Compound & Symmetry & Method & Result \\
\hline
GeSiO4 & Cmmm & vdW-DF-cx & calculated band gap 2.46 eV \\
Sr$_2$SnNbO$_6$ & P4/mmm, tetragonal & r2SCAN & DOS within ~0.2 eV of E$_F$ 0.328 states/eV per atom \\